Calculated properties

wurtzite ZnO, N(O)-N(O), charge -1, Cs symmetry / PBEsol at r2SCAN's lattice / mean N–Zn distance over 4 neighbors of the defect N with the shorter nearest-Zn distance 1.930 Å / average N–Zn bond length (4 bonds) for the defect N atom farther from its nearest Zn 1.926 Å
N_O substitutional defect near the Al2O3/GaN(0001) interface, 4.6 Å into the amorphous Al2O3 from interface 2, the N face, (000-1), of GaN against Al2O3, at a site bonded to 3 Al / TASK (remark: one site in one model; the same calculation in HSE06 missed its lab check) / effective electron correlation energy, U_eff, of the defect in charge state 0 0.45 eV
bare ZrN(100) surface, ordered monolayer of the phosphonic acid C6H7O3P (R-PO(OH)2 → RPO3H* + ½ H2, R = phenyl), 3.82 molecules per nm², 2 per cell / BEEF-vdW on rev-vdW-DF2 geometries (remark: this kind of calculation missed its lab check; such changes were mostly too negative) / overlayer-induced change in work function ΔW 0.08 eV
gaseous Sc(NMe2)3, name: tris(dimethylamido)scandium / ωB97M-V without VV10//ωB97X-D3(BJ) / dipole moment μ 0.01 D
ZrO2(-111) (monoclinic, hydroxylated, bridging OH at 4.5 nm⁻²), O atom (bonded to C) of intact adsorbed CO, coverage 0.75 per nm² / HSE06 ΔSCF on r2SCAN+rVV10 geometries (remark: its lab check passed, but had no case like this; less sure, as electrons probably drifted into a level that the hole pulls down) / O 1s core ionization energy (relative to the vacuum level of the surface with no adsorbate, calibrated using one experimental peak) 540.60 eV / O 1s binding energy shift relative to the substrate peak 5.96 eV
perovskite-type LaLuO3, (110) film at +2% biaxial strain, space group Pnma, pseudocubic axes a ≤ b / r2SCAN+rVV10 (remark: this method missed its lab check; r2SCAN+rVV10 missed a lab check of how strain shifts anatase's soft mode) / soft-mode frequency along the a axis 130 cm⁻¹ / soft-mode frequency along the b axis 130 cm⁻¹ / frequency of the c-polarised soft phonon 90 cm⁻¹ / fractional soft-mode contribution to ε_ion along a 0.21 / b-axis soft-mode contribution normalized to the b-axis ionic dielectric constant 0.21 / fraction of the c-axis ionic permittivity due to the soft mode 0.33
amorphous InZnO_x (In/Zn = 1/2), Zn atom (bonded to 4 O; 2.45 Å from the defect) at interstitial H (charge -1; as a hydroxyl; nearest metals Zn at 2.2 Å, Zn at 2.5 Å, Zn at 2.6 Å, In at 2.8 Å and In at 2.9 Å) / r2SCAN (remark: not checked against measurements; a learned potential made the glass; it may ionize in a larger cell; metals trap two of the electrons, and in HSE06 such forms are almost never as stable as charge +1; without the cell's charged background, about 0.2 eV higher per unit of positive charge; with the core hole its sign may differ) / Zn 1s binding energy shift in the initial-state approximation, relative to the Zn mean in the pristine film 0.13 eV / defect-induced initial-state shift in the Zn 1s binding energy of the same atom 0.04 eV
gas-phase dissociative ionization e⁻ + Sn(hmds)(OH) → Sn(hmds)⁺ + OH + 2 e⁻, hmds: bis(trimethylsilyl)amido / PBE0-D3(BJ)//ωB97X-D3(BJ) (remark: not checked against measurements) / thermochemical reaction threshold ΔE(0 K) 9.56 eV
clean monoclinic HfO2(001) slab, Si atom (bonded to 3 Cl and Si) of intact adsorbed Si2Cl6, coverage 0.95 per nm² / PBEsol ΔSCF on r2SCAN+rVV10 geometries (remark: not checked against measurements; the surface is metastable, as it has a lower form; at best metastable, as a reacted form is lower) / Si 2p3/2 XPS chemical shift referenced to the Si atom bonded to Si and 3 Cl in the free Si2Cl6 molecule -1.68 eV
hydroxylated α-Al2O3(0001), with 15.3 bridging OH per nm², O atom (in a molecule with no bond to the surface; bonded to P; accepting 2 H bonds from O) of intact adsorbed BuPO3H2, coverage 0.73 per nm² / HSE06 ΔSCF on r2SCAN+rVV10 geometries (remark: not checked against measurements) / core-level O 1s binding-energy shift (relative to O bonded to P in gaseous BuPO3H2) -1.53 eV
reaction HfCp2Cl* → HfCp2* + Cl* on Hf/N-terminated HfN(100) / rev-vdW-DF2 (remark: this method missed its lab check) / intrinsic activation energy of the surface step, from the adsorbed reactant 0.55 eV
bare Mo(110), band of the antisymmetric deformation of CH3 bonded to C (8 modes per cell) at the reacting site after the step SiH3(NiPr2) → SiH3* + NiPr2*, 1.1 nm² cell / r2SCAN+rVV10 (remark: such values missed their lab check in r2SCAN+rVV10; the product may have lower forms) / mean harmonic wavenumber weighted by IR intensity 1478 cm⁻¹ / harmonic vibrational frequency upon H-to-D isotopic substitution 1066 cm⁻¹
wurtzite AlN, B(Al)-C(N), charge +2, spin 1/2, about Cs symmetry, nucleus: Al with 4 N at 1.86 to 2.02 Å, 3.13 Å from the atom with the most spin, mean of 2 alike / HSE06 (remark: the isotropic part lacks core polarization) / ²⁷Al Fermi contact coupling A_iso 33.7 MHz / ²⁷Al anisotropic hyperfine constant b (A∥ = a + 2b) 3.34 MHz
gaseous SiF2Br2, name: dibromodifluorosilane / binary-encounter-Bethe (BEB) theory on Hartree-Fock orbitals with an ωB97M-V threshold (remark: this method missed its lab check) / maximum total electron ionization cross section σ_max 10.9 Å²
SiO2 (space group P41212), α-cristobalite structure, in shear on (011) along [100], other stresses relaxed / r2SCAN / Si-O bond length (most elongated bond of this type) under a shear strain of 38.5% 1.648 Å / Si-O bond length (most elongated bond of this type) under a shear strain of 42% 1.652 Å / Si-O bond length (most elongated bond of this type) under a shear strain of 45.5% 1.658 Å / Si-O bond length (most elongated bond of this type) under a shear strain of 47.2% 1.661 Å
gaseous MgCp(tBu), name: (tert-butyl)(cyclopentadienyl)magnesium / binary-encounter-Bethe (BEB) theory on Hartree-Fock orbitals with an ωB97M-V threshold (remark: not checked against measurements) / kiz (Maxwellian, Te = 2 eV) 1.2e-15 m³/s / kiz (Maxwellian, Te = 3 eV) 7.3e-15 m³/s / kiz (Maxwellian, Te = 5 eV) 3.9e-14 m³/s / kiz (Maxwellian, Te = 10 eV) 1.8e-13 m³/s
amorphous mixed oxide of indium, gallium and zinc in the atomic proportions 1:3:6, Zn atom (bonded to 4 O; 3.52 Å from the defect) at an O vacancy (charge +2; the missing O was bonded to 1 Ga and 3 Zn; nearest metals Zn at 2.0 Å, Zn at 2.1 Å, Zn at 2.1 Å, Ga at 2.5 Å and Zn at 3.2 Å) / HSE06 on r2SCAN geometries (remark: such values missed their lab check; a learned potential made the glass) / ⁶⁷Zn quadrupolar coupling constant C_Q 17.9 MHz
Al(CH3)2 adsorbate on the IrAl(110) slab with mixed Al–Ir termination and a pre-existing Cl adlayer of 7.8 atoms/nm², 1.02 nm² cell / rev-vdW-DF2 / q_ads (Bader) 0.86 e / ΔΦ (after minus before adsorption) -0.15 eV / highest unscaled harmonic adsorbate frequency ω_max 3020 cm⁻¹
Rh (space group Fm-3m, cubic), Re_Rh at the 1/2⟨110⟩ edge dislocation, Burgers vector 1/2⟨110⟩, line along ⟨112⟩, glide plane (111), one defect per 9.3 Å of line / PBEsol / Re nearest-neighbour distance in bulk 2.65 Å / q_Löwdin(Re), bulk 0.27 e
hafnium zirconium oxide (HfZrO4) (space group Pc, monoclinic), Ga(Hf)-V(O), on the O site with 2 Hf + 1 Zr neighbours at a mean 2.11 Å, net spin 0 μB at charge -1 and 1 μB at charge -2 / HISS (remark: such barriers missed their lab check, and real ones can be far lower) / classical e⁻ capture barrier (CCD curve crossing, q_initial = -1) 0.04 eV / nonradiative electron capture barrier in the Marcus approximation, charge state -1 before capture 0.02 eV
HCO adsorbed on Ir(111) with a precoverage of 2.9 CH2CHCH2 nm⁻², 1.03 nm² cell / rev-vdW-DF2 (remark: this method missed its lab check on clean surfaces) / E_form (ref. CH4(g), H2O(g), H2(g)) 1.17 eV / coverage-induced change in adsorption energy from the clean surface (positive if weaker) 0.03 eV
interstitial B at the Σ5 (310)[001] symmetric tilt grain boundary in θ-CuAl2, one solute atom per 0.91 nm² / r2SCAN (remark: not checked against measurements; on the faces it's nearly two separate defects; the fracture surfaces are metastable) / Rice-Wang change in cleavage work per impurity atom (negative when embrittling), impurity at its minimum-energy site on either cleaved surface -0.46 eV / change in work of separation per unit area (solute at its most stable site on either fracture surface) -0.08 J/m² / E(solute at its most stable site on either fracture surface) − E(solute on an interstitial site in bulk CuAl2) -0.78 eV
HfO2/Si(001), Si atom (bonded to 1 O at 1.68 Å and 2 Si at 2.41 Å; 2.2 Å from the defect's centre; 0.2 Å into the Si from the interface) at an O vacancy with added 2 H (charge +2; 1.4 Å into the amorphous HfO2 from the interface) in a stack / r2SCAN ΔSCF on HSE06 geometries (remark: atoms' shifts narrowly missed their lab check; one small model of the interface; the passivant doesn't stay bonded at the defect; the frozen core made Si's shifts 12% too large in test molecules) / Si 2p core-level shift relative to the mean binding energy inside defect-free Si 1.28 eV
D1a WNi4 / LAK (remark: not checked against measurements) / ρ₀λ product along a (constant mean free path approximation) 15.7 ×10⁻¹⁶ Ω m² / ρ₀λ product along c (constant mean free path approximation) 8.72 ×10⁻¹⁶ Ω m² / product of bulk resistivity and electron mean free path, averaged over current directions, with constant mean free path 12.4 ×10⁻¹⁶ Ω m²
bixbyite In2O3 (space group Ia-3), Co on In's site, charge -1, spin 3/2, on the In site with 6 O at a mean 2.19 Å, about C2 symmetry, nucleus: Co with 6 O at 2.09 to 2.24 Å, part of the defect and with the most spin / HSE06 (remark: transition-metal guests' couplings missed their lab check; the orbital term is left out, and may be large) / ⁵⁹Co principal hyperfine coupling constant (smallest in magnitude) -149 MHz / intermediate-magnitude principal value of the ⁵⁹Co hyperfine tensor -163 MHz / ⁵⁹Co A-tensor principal component (largest in magnitude) -182 MHz / core contribution to the ⁵⁹Co Fermi-contact hyperfine constant -238 MHz
Si–Si scission by aqueous N(CH3)4⁺/OH⁻ in SiHF2-SiH3 (Si cluster model), 3 further explicit waters, etchant at 1 mol/L, its parts already together, associative path / PBE0-D3(BJ)/SMD//B3LYP-D4 (remark: this method missed its lab check; the change with temperature is unreliable) / per-bond log10 TST rate (rate in s⁻¹) for 1 M preassociated etchant at T = 80 °C 5.2
amorphous mixed oxide of indium, gallium and zinc in the atomic proportions 3:1:1, Zn atom (neighbours O at 1.98, 2.02 and 2.05 Å; H at 1.63 Å; nearest metal Ga at 2.90 Å; 1.63 Å from the defect) at interstitial H (charge -1; as H on metal; nearest metals Zn at 1.6 Å, Ga at 1.8 Å, In at 3.1 Å, In at 3.3 Å and In at 3.3 Å) / HSE06 ΔSCF on r2SCAN geometries (remark: not checked against measurements; a learned potential made the glass; usually not the lowest form at this charge; without the cell's charged background, about 0.2 eV higher per unit of positive charge) / Zn 2p chemical shift in binding energy, referenced to the average of all Zn sites in the defect-free film 0.04 eV
Si• with Ge, O and Si back bonds near the interface of HfO2/SiO2 on Si0.5Ge0.5(001) coherently strained to Si, 0.7 Å into the Si0.5Ge0.5 from interface 1, the upper (001) face of Si0.5Ge0.5 against SiO2, total charge 0, reaction: Si• + NH3 → Si-NH2 + H / HSE06 + transition-state theory with a kT/h prefactor (remark: one path at one site in one model; the molecule starts bonded to another atom; the released atom ends up bonded, not free; more than one step, with one saddle converged; not checked against measurements) / lg(kf/s⁻¹), ZPE-corrected, at 125 °C -20.3 / lg(kf/s⁻¹), ZPE-corrected, at 400 °C -6.5
O interstitial near the interfaces of ZrO2 on SiO2 on Si(001), 1.5 Å into the amorphous SiO2 from interface 3, the second interface of SiO2 with ZrO2, bonded to 1 O + 1 Si at charge 0, bonded to 2 Si at charge -2 / TASK (remark: one site in one model; not converged with the cell's size; the same calculation in HSE06 missed its lab check) / effective electron correlation energy, U_eff, of the defect in charge state -1 -0.24 eV
short-circuited TiN(111)/Hf0.5Zr0.5O2(001)/TiN(111) capacitor with a polar Pca2_1 film and Ti-terminated electrodes, 8 cation planes thick, ordered alloy, rock-salt TiN strained to fit the film, abrupt single-domain model, polarization counted from cubic fluorite, with 1/2 H added for each outermost cation at its top interface, polarized away from the top interface, at the interface that the polarization points toward / r2SCAN+rVV10 (remark: not checked against measurements; the film became distorted at an interface; the film reconstructed here) / interfacial Zr–Ti contact density (Zr in the film, Ti in the electrode) 12.6 per nm² / shortest contact distance between film Zr and electrode Ti atoms 2.87 Å / average Zr(film)–Ti(electrode) contact distance 3.30 Å
amorphous In-Ga-Zn oxide (In:Ga:Zn = 2:1:3), O atom (bonded to 1 In, 1 Ga and 2 Zn; 3.22 Å from the defect) at an O vacancy holding one H (charge -1; as H on metal; the missing O was bonded to 2 In, 1 Ga and 1 Zn; nearest metals In at 2.0 Å, In at 2.2 Å, Zn at 2.5 Å, Ga at 3.0 Å and Zn at 3.1 Å) / LAK on r2SCAN geometries (remark: such values missed their lab check; a learned potential made the glass; metals trap two of the electrons, and in HSE06 such forms are almost never as stable as charge +1) / ¹⁷O QCC (C_Q) -3.15 MHz
Pd2Al3 intermetallic (space group P-3m1, trigonal) / PBEsol + non-self-consistent spin-orbit coupling on rescaled r2SCAN geometries (remark: not checked against measurements) / bulk ballistic conductance per unit area along [1-100] at 300 K 0.567 ×10¹⁵ S/m²